Simulation summary

With r2SCAN+U+rVV10, we obtain for Br6CeMn in P-31m a normalized first moment of the occupied Br 4p projected density of states about the VBM of -1.68 eV.